DFT results

According to GGA-PBEsol, intermetallic Ni₆Cu₂Zn (Fmmm) has a polycrystalline longitudinal sound velocity of 5.785 km s⁻¹, a S-wave velocity of the polycrystalline material of 2.990 km s⁻¹ and a Debye characteristic temperature from elastic data of 450.9 K.